| Formula | Space group | Theory | Result |
|---|---|---|---|
| Ag4Ba3Sn4 | #71 | DFT (r2SCAN) | first-neighbor distance r(Ag–Sn) 2.77 Å; first-neighbor distance r(Ba–Ag) 3.65 Å |
| AlNi2Sc2 | #71 | DFT (r2SCAN) | B0 117 GPa |
| CrCuO8W2 | #15 | r²SCAN+U | absolute value of the spin moment μS at the Cr site (SOC included) 2.42 Bohr magnetons |
| Hf2Ir | #227 | DFT (r2SCAN) | density of states at the Fermi energy 0.87 per eV per atom |
| FePt6Sc | #123 | DFT (r2SCAN) | volume-normalised absorption cross-section of a small spherical particle in water over 400–700 nm 9.6 μm²/μm³; volume-normalised absorption cross-section of a small spherical particle in water over 700–1350 nm 3.2 μm²/μm³ |
| TiNb2Te6 | C2/m | r²SCAN+rVV10 | first-neighbor distance r(Ti–Te) 2.75 Å; first-neighbor distance r(Nb–Te) 2.76 Å |
| Ba3InIr3 | #63 | DFT (r2SCAN) | mean Ba Bader volume 27.5 Å3; mean Ir Bader volume 29.1 Å3; mean In Bader volume 25.2 Å3 |
| NiRuSr2Zn6 | #166 | DFT (r2SCAN) | imaginary part of the interband dielectric function at 3 eV 10; imaginary part of the interband dielectric function at 5 eV 5.6 |